PBE+D3(BJ) gives monoclinic Br$_4$CuIn (C2/m, monoclinic) a formation energy per atom of -0.78 eV/atom.

r2SCAN meta-GGA gives monoclinic Bi$_2$Li$_3$Sn$_2$ (C2/m, monoclinic) (remark: doubtful: it includes the strain energy of another functional's geometry) a formation energy per atom of -0.17 eV/atom.

PET-OMAD-S (machine-learned potential) gives tetragonal Al$_4$As$_2$PSb (I$\bar{4}$2m, tetragonal) a formation energy per atom of -0.37 eV/atom.

r2SCAN meta-GGA gives BaTiGa4 (P6/mmm) (remark: doubtful: it includes the strain energy of another functional's geometry) a formation energy per atom of -0.37 eV/atom.

AM05 predicts that orthorhombic Co$_5$Pd (Amm2, orthorhombic) (remark: doubtful: it includes the strain energy of another functional's geometry) has a formation energy per atom of 0.06 eV/atom.

GGA-PBEsol gives trigonal Al$_2$Bi$_3$Ga (P3m1, trigonal) a formation energy per atom of 0.09 eV/atom.

SevenNet-0 (machine-learned potential) predicts that Na3Ag3P2 (Pmmm) has a formation energy per atom of -0.04 eV/atom.

SCAN predicts that monoclinic B$_2$CoPt (P2$_1$/m, monoclinic) (remark: doubtful: it includes the strain energy of another functional's geometry) has a formation energy per atom of -0.09 eV/atom.

GGA-PBEsol predicts that cubic BiO$_3$Ti (Pm$\bar{3}$m, cubic) has a formation energy per atom of -2.05 eV/atom.

PBE+D3(BJ) predicts that LaLuAl2O6 (I-42m) (remark: doubtful: it includes the strain energy of another functional's geometry) has a formation energy per atom of -3.36 eV/atom.

DFT-LDA gives tetragonal AsILi$_4$ (I4/mmm, tetragonal) a formation energy per atom of -0.70 eV/atom.

PET-OMat-S (machine-learned potential) predicts that trigonal trigermanium tetranitride (Ge$_3$N$_4$) (P31c, trigonal) has a formation energy per atom of -0.11 eV/atom. In experiments on Ge3N4 (phase not stated), the formation enthalpy is -65.3 kJ/mol (298 K).

MACE-MPA-0 (machine-learned potential) predicts that zinc-blende scandium(III) nitride has a formation energy per atom of -1.66 eV/atom. Measurements on ScN (Fm-3m) find a formation enthalpy of -284.5 kJ/mol (single crystal, 298 K).

r2SCAN meta-GGA gives monoclinic GePdPtSi (P2$_1$/m, monoclinic) (remark: doubtful: it includes the strain energy of another functional's geometry) a formation energy per atom of -0.53 eV/atom.

PBE+D3(BJ) gives rhombohedral CuFInN (R3m, rhombohedral) a formation energy per atom of -0.30 eV/atom.

PBE+D3(BJ) gives B2NAs (Cmm2) a formation energy per atom of 0.11 eV/atom.

GGA-PBEsol gives tetragonal AlCeSn (I4$_1$md, tetragonal) a formation energy per atom of -0.42 eV/atom.

PBE+D4 gives orthorhombic CaCuOTe (Pmmm, orthorhombic) a formation energy per atom of -0.68 eV/atom.

GGA-PBE gives CuBr2 (P21/c) a formation energy per atom of -0.32 eV/atom. When CuBr2 (monoclinic, C2/m) is measured, the formation enthalpy is -141.8 kJ/mol, or -0.4899 eV/atom.

GGA-PBE gives tetragonal CoFe$_3$NiPt (P4mm, tetragonal) (remark: doubtful: it includes the strain energy of another functional's geometry) a formation energy per atom of -0.07 eV/atom.

GGA-PBEsol gives trigonal HgMg$_5$Se$_2$Te$_4$ (P3m1, trigonal) a formation energy per atom of -0.78 eV/atom.

DFT-LDA predicts that rhombohedral ClCsILi (R3m, rhombohedral) has a formation energy per atom of -1.78 eV/atom.

PBEsol+D3(BJ) predicts that rhombohedral AsCdClZn (R3m, rhombohedral) has a formation energy per atom of -0.20 eV/atom.

GGA-PBEsol predicts that tetragonal AsHg$_2$PSr (P4mm, tetragonal) has a formation energy per atom of -0.28 eV/atom.

LAK gives orthorhombic AgCuIn$_2$ (Pmm2, orthorhombic) (remark: doubtful: it includes the strain energy of another functional's geometry) a formation energy per atom of 0.15 eV/atom.

DFT-LDA gives HfMoO5 (C2/m) (Cm order with 86% unlike pairs) (remark: doubtful: it includes the strain energy of another functional's geometry) a formation energy per atom of -2.94 eV/atom.

MACE-MPA-0 (machine-learned potential) gives trigonal Se$_4$TaTi (P$\bar{3}$m1, trigonal) (remark: doubtful: it includes the strain energy of another functional's geometry) a formation energy per atom of -0.95 eV/atom.

PET-OMat-S (machine-learned potential) gives trigonal N$_3$V$_2$ (P$\bar{3}$m1, trigonal) a formation energy per atom of -0.85 eV/atom.

AM05 gives hexagonal AuGeLu (P6$_3$mc, hexagonal) a formation energy per atom of -0.80 eV/atom.

DFT-LDA gives trigonal S$_4$SnTa (P$\bar{3}$m1, trigonal) (remark: doubtful: it includes the strain energy of another functional's geometry) a formation energy per atom of -0.80 eV/atom.

MACE-MPA-0 (machine-learned potential) gives AuCuPtSn (F-43m) a formation energy per atom of -0.13 eV/atom.

BLYP gives orthorhombic AlGaN$_3$Sc (Imm2, orthorhombic) (remark: doubtful: it includes the strain energy of another functional's geometry) a formation energy per atom of -0.95 eV/atom.